{"compound": "RuZrO4", "space_group": "P2_12_12", "method": "r2SCAN meta-GGA", "net spin moment [μB per atom]": 0.00}
{"compound": "InGe2", "space_group": "C2/m", "method": "r2SCAN meta-GGA", "net spin moment [μB per atom]": 0.00}
{"compound": "SrY6HfN8", "space_group": "Fm-3m", "method": "r2SCAN meta-GGA", "net spin moment [μB per atom]": 0.00}
{"compound": "NiCuF7", "space_group": "Imma", "method": "r2SCAN meta-GGA", "net spin moment [μB per atom]": 0.00}
{"compound": "RhTaMoO7", "space_group": "C2", "method": "r2SCAN+rVV10", "net spin moment [μB per atom]": 0.00}
{"compound": "TaGaC", "space_group": "I4/mmm", "method": "r2SCAN meta-GGA", "net spin moment [μB per atom]": 0.00}
{"compound": "B2As", "space_group": "Fddd", "method": "r2SCAN+rVV10", "net spin moment [μB per atom]": 0.00}
{"compound": "Cu2NbHf", "space_group": "Pm", "method": "r2SCAN meta-GGA", "net spin moment [μB per atom]": 0.00}
{"compound": "Ga3P4", "space_group": "Pmn21", "method": "r2SCAN+rVV10", "net spin moment [μB per atom]": 0.00}
{"compound": "BeCo6Ta6", "space_group": "R-3m", "method": "r2SCAN meta-GGA", "net spin moment [μB per atom]": 0.00}
{"compound": "V6ZnSn", "space_group": "P4/mmm", "method": "r2SCAN meta-GGA", "net spin moment [μB per atom]": 0.00}
{"compound": "Ta30Ir7Cu3", "space_group": "Pmmm", "method": "r2SCAN meta-GGA", "net spin moment [μB per atom]": 0.00}
{"compound": "SnCu3BiS4", "space_group": "P3m1", "method": "r2SCAN+rVV10", "net spin moment [μB per atom]": 0.00}
{"compound": "NiFeY3", "space_group": "C2/m", "method": "r2SCAN meta-GGA", "net spin moment [μB per atom]": 0.00}
{"compound": "PtZrGe", "space_group": "F-43m", "method": "r2SCAN meta-GGA", "net spin moment [μB per atom]": 0.00}
{"compound": "CdMgSe2", "space_group": "Pna2_1", "method": "r2SCAN+rVV10", "net spin moment [μB per atom]": 0.00}